Calculations on rocksalt titanium mononitride in Fm-3m with PBEsol yield a density of electronic states g(E) within roughly 0.2 eV on either side of the Fermi level of 0.393 states/eV per atom and an average Fermi velocity of 7.467 10⁵ m/s.

With PBEsol, we obtain for Hf3CN2 in P-3m1 a density of electronic states g(E) within roughly 0.4 eV on either side of the Fermi level of 0.242 states/eV per atom.